{"compound": "LuGa7(BF4)8", "space_group": "I-42m", "method": "r2SCAN", "V/N [A^3/atom]": 18}
{"compound": "YCu2", "space_group": "Imma", "system": "(011) surface", "method": "r2SCAN", "specific surface energy [J/m2]": 1.2}